{"formula": "Ag₅Bi₂F₁₂", "sg": "C2/m, No. 12", "xc": "r²SCAN and HSE06", "remark": "has imaginary modes", "high-frequency dielectric constant": 4.24, "refractive index n": 2.06, "refractive index anisotropy (Δn)": 0.519, "reflectance R (hν < Eg)": 0.120, "electronic polarizability [Å³ per formula unit]": 33.9, "maximum polar-mode LO frequency ωLO [1/cm]": 432}
{"formula": "C₆H₂₆As₂Mn₃N₈S₆", "sg": "P1̄, No. 2", "xc": "r²SCAN+rVV10 and HSE06", "high-frequency dielectric constant": 3.57, "ε0 − ε∞": 2.96, "refractive index n": 1.89, "refractive index anisotropy (Δn)": 0.131, "reflectance R (hν < Eg)": 0.095, "electronic polarizability [Å³ per formula unit]": 59.3}
{"formula": "Ca(H₂PO₄)₂·H₂O", "sg": "P1̄, No. 2", "xc": "HSE", "high-frequency dielectric constant": 2.29, "refractive index n": 1.51, "refractive index anisotropy (Δn)": 0.044, "reflectance R (hν < Eg)": 0.042, "electronic polarizability [Å³ per formula unit]": 13.2, "observed": "refractive index 1.5292"}
{"formula": "Gd2ZnO4", "sg": "C2/m", "xc": "r²SCAN and HSE06", "high-frequency dielectric constant": 3.69, "ε0 − ε∞": 15.6, "refractive index n": 1.92, "refractive index anisotropy (Δn)": 0.050, "reflectance R (hν < Eg)": 0.100, "electronic polarizability [Å³ per formula unit]": 11.6}
{"formula": "Ge₂SiS₄", "sg": "P2₁/c, No. 14", "xc": "HSE", "high-frequency dielectric constant": 5.98, "refractive index n": 2.45, "refractive index anisotropy (Δn)": 0.163, "reflectance R (hν < Eg)": 0.176, "electronic polarizability [Å³ per formula unit]": 24.3}
{"formula": "AgGa₅S₈", "sg": "P4̄2m, No. 111", "xc": "r²SCAN", "high-frequency dielectric constant": 5.63, "ε0 − ε∞": 3.19, "refractive index n": 2.37, "refractive index anisotropy (Δn)": 0.003, "reflectance R (hν < Eg)": 0.166, "electronic polarizability [Å³ per formula unit]": 44.3}
{"formula": "Ba6Te5S", "sg": "C2/m", "xc": "HSE", "high-frequency dielectric constant": 5.12, "refractive index n": 2.26, "refractive index anisotropy (Δn)": 0.005, "reflectance R (hν < Eg)": 0.150, "electronic polarizability [Å³ per formula unit]": 68.5}
{"formula": "Rb₂KHoF₆", "sg": "Fm3̄m, No. 225", "xc": "HSE", "high-frequency dielectric constant": 1.93, "refractive index n": 1.39, "refractive index anisotropy (Δn)": 0.000, "reflectance R (hν < Eg)": 0.027, "electronic polarizability [Å³ per formula unit]": 11.4}
{"formula": "Rb₆Si₂O₇", "sg": "P2₁/c, No. 14", "xc": "HSE", "high-frequency dielectric constant": 2.52, "refractive index n": 1.59, "refractive index anisotropy (Δn)": 0.006, "reflectance R (hν < Eg)": 0.051, "electronic polarizability [Å³ per formula unit]": 23.0}
{"formula": "La₂FeAlO₆", "sg": "R3̄, No. 148", "xc": "HSE", "high-frequency dielectric constant": 4.62, "refractive index n": 2.15, "refractive index anisotropy (Δn)": 0.041, "reflectance R (hν < Eg)": 0.133, "electronic polarizability [Å³ per formula unit]": 15.1}
{"formula": "33R-carborundum", "sg": "R3m, No. 160", "xc": "r²SCAN", "high-frequency dielectric constant": 6.61, "ε0 − ε∞": 3.32, "refractive index n": 2.57, "refractive index anisotropy (Δn)": 0.041, "reflectance R (hν < Eg)": 0.194, "electronic polarizability [Å³ per formula unit]": 3.21, "observed": "SiC (hexagonal (synthetic moissanite), P63mc): size of the birefringence 0.043 (single crystal, at 589 nm); SiC (moissanite, P63mc): refractive index 2.69 (single crystal); SiC (phase not stated): electronic permittivity 6.7 (table mostly at 300 K)"}
{"formula": "YFeGe₂O₇", "sg": "C2/m, No. 12", "xc": "r²SCAN+U and HSE06", "high-frequency dielectric constant": 3.66, "ε0 − ε∞": 9.71, "refractive index n": 1.91, "refractive index anisotropy (Δn)": 0.058, "reflectance R (hν < Eg)": 0.098, "electronic polarizability [Å³ per formula unit]": 15.3}
{"formula": "Mn(H₂PO₄)₂·2H₂O", "sg": "P2₁/c, No. 14", "xc": "r²SCAN+U+rVV10 and HSE06", "high-frequency dielectric constant": 2.41, "ε0 − ε∞": 3.10, "refractive index n": 1.55, "refractive index anisotropy (Δn)": 0.069, "reflectance R (hν < Eg)": 0.047, "electronic polarizability [Å³ per formula unit]": 14.6}
{"formula": "GaSi₃C₃N", "sg": "Pm, No. 6", "xc": "HSE", "high-frequency dielectric constant": 6.09, "refractive index n": 2.47, "refractive index anisotropy (Δn)": 0.053, "reflectance R (hν < Eg)": 0.179, "electronic polarizability [Å³ per formula unit]": 12.6}
{"formula": "Ba₂ZnTeO₆", "sg": "Fm3̄m, No. 225", "xc": "r²SCAN", "high-frequency dielectric constant": 4.28, "ε0 − ε∞": 14.1, "refractive index n": 2.07, "refractive index anisotropy (Δn)": 0.000, "reflectance R (hν < Eg)": 0.121, "electronic polarizability [Å³ per formula unit]": 16.9}
{"formula": "lanthanum yttrium sulfide (LaYS₃)", "sg": "Pnma, No. 62", "xc": "r²SCAN and r²SCAN+rVV10", "high-frequency dielectric constant": 6.21, "ε0 − ε∞": 13.2, "refractive index n": 2.49, "refractive index anisotropy (Δn)": 0.076, "reflectance R (hν < Eg)": 0.183, "electronic polarizability [Å³ per formula unit]": 19.0}
{"formula": "ErMnO3", "sg": "Pnma", "xc": "r²SCAN+U and HSE06", "high-frequency dielectric constant": 4.90, "ε0 − ε∞": 12.2, "refractive index n": 2.21, "refractive index anisotropy (Δn)": 0.084, "reflectance R (hν < Eg)": 0.143, "electronic polarizability [Å³ per formula unit]": 7.50}
{"formula": "KMoO₂(PO₄)", "sg": "Fddd, No. 70", "xc": "r²SCAN", "high-frequency dielectric constant": 2.97, "ε0 − ε∞": 6.52, "refractive index n": 1.72, "refractive index anisotropy (Δn)": 0.107, "reflectance R (hν < Eg)": 0.071, "electronic polarizability [Å³ per formula unit]": 12.6}
{"formula": "TlMnP₃O₉", "sg": "Pnma, No. 62", "xc": "r²SCAN+U and HSE06", "remark": "has imaginary modes", "high-frequency dielectric constant": 2.57, "refractive index n": 1.60, "refractive index anisotropy (Δn)": 0.028, "reflectance R (hν < Eg)": 0.054, "electronic polarizability [Å³ per formula unit]": 17.5, "maximum polar-mode LO frequency ωLO [1/cm]": 1349}
{"formula": "Cu2MnTiS4", "sg": "I-42m", "xc": "r²SCAN and HSE06", "high-frequency dielectric constant": 7.84, "ε0 − ε∞": 2.91, "refractive index n": 2.80, "refractive index anisotropy (Δn)": 0.137, "reflectance R (hν < Eg)": 0.224, "electronic polarizability [Å³ per formula unit]": 25.6}
{"formula": "Ba₂MgAsP", "sg": "Cmc2₁, No. 36", "xc": "HSE", "high-frequency dielectric constant": 7.57, "refractive index n": 2.75, "refractive index anisotropy (Δn)": 0.097, "reflectance R (hν < Eg)": 0.218, "electronic polarizability [Å³ per formula unit]": 25.6}
{"formula": "yttrium oxyorthogermanate (Y₂GeO₅)", "sg": "Pnma, No. 62", "xc": "r²SCAN", "high-frequency dielectric constant": 3.71, "ε0 − ε∞": 9.07, "refractive index n": 1.93, "refractive index anisotropy (Δn)": 0.033, "reflectance R (hν < Eg)": 0.100, "electronic polarizability [Å³ per formula unit]": 11.8, "observed": "Y2GeO5 (phase not stated): refractive index 1.848"}
{"formula": "VC10N2H8F3", "sg": "I222", "xc": "HSE", "high-frequency dielectric constant": 2.96, "refractive index n": 1.72, "refractive index anisotropy (Δn)": 0.446, "reflectance R (hν < Eg)": 0.070, "electronic polarizability [Å³ per formula unit]": 21.9}
{"formula": "Mn2GeO4", "sg": "Pnma", "xc": "r²SCAN+U and HSE06", "high-frequency dielectric constant": 3.52, "ε0 − ε∞": 6.50, "refractive index n": 1.88, "refractive index anisotropy (Δn)": 0.082, "reflectance R (hν < Eg)": 0.093, "electronic polarizability [Å³ per formula unit]": 9.33, "observed": "Mn2GeO4 (high-pressure form, orthorhombic, Pbam): refractive index 2.04 (mean index)"}
{"formula": "ZnHfF6", "sg": "Fm-3m", "xc": "r²SCAN", "remark": "has imaginary modes", "high-frequency dielectric constant": 2.07, "refractive index n": 1.44, "refractive index anisotropy (Δn)": 0.000, "reflectance R (hν < Eg)": 0.032, "electronic polarizability [Å³ per formula unit]": 8.13, "maximum polar-mode LO frequency ωLO [1/cm]": 623}
{"formula": "Ta2VO6", "sg": "P-31m", "xc": "r²SCAN+U and HSE06", "remark": "has imaginary modes", "high-frequency dielectric constant": 4.72, "refractive index n": 2.17, "refractive index anisotropy (Δn)": 0.272, "reflectance R (hν < Eg)": 0.137, "electronic polarizability [Å³ per formula unit]": 14.0, "maximum polar-mode LO frequency ωLO [1/cm]": 718}
{"formula": "AgMgF₆", "sg": "P1̄, No. 2", "xc": "r²SCAN and HSE06", "high-frequency dielectric constant": 3.31, "ε0 − ε∞": 3.02, "refractive index n": 1.82, "refractive index anisotropy (Δn)": 0.247, "reflectance R (hν < Eg)": 0.084, "electronic polarizability [Å³ per formula unit]": 10.3}
{"formula": "MgCd₃Se₄", "sg": "P4̄3m, No. 215", "xc": "r²SCAN and r²SCAN+rVV10", "high-frequency dielectric constant": 5.76, "ε0 − ε∞": 3.10, "refractive index n": 2.40, "refractive index anisotropy (Δn)": 0.000, "reflectance R (hν < Eg)": 0.169, "electronic polarizability [Å³ per formula unit]": 32.5}
{"formula": "RbBO2", "sg": "R-3c", "xc": "r²SCAN", "high-frequency dielectric constant": 2.35, "ε0 − ε∞": 3.36, "refractive index n": 1.53, "refractive index anisotropy (Δn)": 0.098, "reflectance R (hν < Eg)": 0.044, "electronic polarizability [Å³ per formula unit]": 4.79}
{"formula": "AgSO₄·H₂O", "sg": "P1̄, No. 2", "xc": "r²SCAN and HSE06", "high-frequency dielectric constant": 3.49, "ε0 − ε∞": 3.64, "refractive index n": 1.87, "refractive index anisotropy (Δn)": 0.315, "reflectance R (hν < Eg)": 0.092, "electronic polarizability [Å³ per formula unit]": 10.9}
{"formula": "CaMn₂O₂(PO₄)₂", "sg": "Fddd, No. 70", "xc": "r²SCAN+U and HSE06", "high-frequency dielectric constant": 5.15, "ε0 − ε∞": 17.9, "refractive index n": 2.27, "refractive index anisotropy (Δn)": 0.543, "reflectance R (hν < Eg)": 0.151, "electronic polarizability [Å³ per formula unit]": 21.9}
{"formula": "manganese dicyanamide (MnC₄N₆)", "xc": "r²SCAN and HSE06", "high-frequency dielectric constant": 2.70, "ε0 − ε∞": 1.96, "refractive index n": 1.64, "refractive index anisotropy (Δn)": 0.455, "reflectance R (hν < Eg)": 0.059, "electronic polarizability [Å³ per formula unit]": 14.7}